Computed values

perovskite SrBiO3(011) on top of 4H SiC(0001)B, coincidence cell 3; r2SCAN+rVV10; work of separation: 3.16 J/m²; minimum interfacial distance: 1.62 Å; interfacial dipole: -1.45 eV
cubic PbS(111) on top of orthorhombic K2Se3(110); r2SCAN+rVV10; work of separation: 0.431 J/m²; minimum interfacial distance: 3.09 Å; interfacial dipole: 0.123 eV
orthorhombic Nb2B3(111) on top of hexagonal Pt2B(0001); r2SCAN+rVV10; work of separation: 3.66 J/m²; minimum interfacial distance: 2.10 Å; contact potential difference V_CPD: -1.12 eV
fcc Al(100) on top of rhombohedral RbTbSe2(10-14), coincidence cell 2; r2SCAN+rVV10 (remark: this method failed a lab check: work of separation); work of separation: 0.481 J/m²